r²SCAN ΔSCF on r²SCAN+rVV10 geometries predicts that a Pt atom (bonded to 8 C) of intact adsorbed Pt(MeCp)Me3 on bare (-111) surface of monoclinic HfO2 (coverage 0.76 per nm²) (remark: not checked against measurements; less sure for a transition metal in a compound) has a core-level Pt 4f7/2 binding-energy shift (relative to Pt bonded to 8 C in gaseous Pt(MeCp)Me3) of 0.07 eV, an initial-state part of the Pt 4f7/2 shift (relative to Pt bonded to 8 C in gaseous Pt(MeCp)Me3) of 1.08 eV and a final-state (screening) part of the Pt 4f7/2 shift (relative to Pt bonded to 8 C in gaseous Pt(MeCp)Me3) of -1.01 eV.

HSE06 ΔSCF on r²SCAN+rVV10 geometries gives a Pt atom (bonded to 3 C, and to 2 N of the surface) of adsorbed Pt(MeCp)Me3 (with a ligand detached from its metal) on bare AlN(10-10) (coverage 1.08 per nm²) (remark: not checked against measurements; partly dissociated, with a bond stretched by over 18%; less sure for a transition metal in a compound) a core-level Pt 4f7/2 binding-energy shift (relative to Pt bonded to 8 C in gaseous Pt(MeCp)Me3) of -0.04 eV.